Within PET-MAD-S 1.6 (machine-learned potential), PdPtMg₃ (space group #63) is found to have a bulk modulus B of 80 GPa.